| crystal | symmetry | case | theory | remark | highest phonon wavenumber at q = 0 (without LO–TO splitting) [cm^-1] |
|---|---|---|---|---|---|
| Ta3Cr | P4/mmm | -2% equibiaxial strain in (100) | DFT-r2SCAN | without LO-TO splitting | 265 |
| TiClI3 | P63mc | at 6 GPa | MACE-MPA-0+D3(BJ) (machine-learned potential) | without LO-TO splitting | 461 |
| Ti4PtAg | P4/mmm | - | DFT-r2SCAN | without LO-TO splitting | 319 |
| InAlP2 | P-4m2 | at 2 GPa | DFT-r2SCAN | without LO-TO splitting | 441 |
| TbCo2B2 | I4/mmm | - | MACE-MPA-0 (machine-learned potential) | not the ground state; without LO-TO splitting | 555 |
| Cs2Na3LiBiAs | Pm | - | DFT (LDA) | without LO-TO splitting | 286 |
| Ti4AsInN2 | P-6m2 | - | DFT-PBEsol | without LO-TO splitting | 583 |
| Gd2AsO2 | I4/mmm | - | DFT-PBEsol | without LO-TO splitting | 536 |
| Ga2BSb3 | P3m1 | - | DFT-PBEsol | without LO-TO splitting | 543 |
| Sn3SeS5 | P3m1 | biaxially strained by +1.5% in the (0001) plane, cell otherwise fixed | PET-MAD-S 1.6+D3(BJ) (machine-learned potential) | without LO-TO splitting | 355 |
| PtTa2S4Se2 | C2/m | - | r²SCAN+D3(BJ) | without LO-TO splitting | 377 |
| InBiSnS | R3m | - | PET-OMat-S (machine-learned potential) | without LO-TO splitting | 224 |
| ScHfO | P4/nmm | - | DFT-HSE06 | without LO-TO splitting | 425 |
| AgGeBi | P3m1 | using the AuGeBi cell parameters | DFT-r2SCAN | without LO-TO splitting | 134 |
| NaRa2O6Br | Fm-3m | biaxially strained by -1.5% in the (001) plane, cell otherwise fixed | PET-MAD-S 1.6+D3(BJ) (machine-learned potential) | without LO-TO splitting | 696 |
| CaAg5 | F-43m | - | DFT-HSE06 | without LO-TO splitting | 223 |
| HfWTi2Si4 | Pmm2 | - | SevenNet-l3i5 (machine-learned potential) | without LO-TO splitting | 408 |
| ScZrRuFe | F-43m | -1.5% equibiaxial strain in (001) | PET-OMat-S (machine-learned potential) | without LO-TO splitting | 269 |
| Mg2Zn3CdS2Se4 | P1 | -4.5% biaxial strain in the (100) plane | DFT-HSE06 | without LO-TO splitting | 381 |
| RbBaP | P63/mmc | - | MACE-MPA-0 (machine-learned potential) | without LO-TO splitting | 171 |
| Ag5Cu3 | P4/mmm | - | DFT-PBEsol | without LO-TO splitting | 230 |
| RbTlI2 | R3m | - | DFT-PBEsol | without LO-TO splitting | 80 |
| W4S5Se3 | P3m1 | - | HSE06+D3(BJ) | without LO-TO splitting | 462 |
| Cu3Au2Sn | C2/m | - | PET-OMAD-S (machine-learned potential) | without LO-TO splitting | 186 |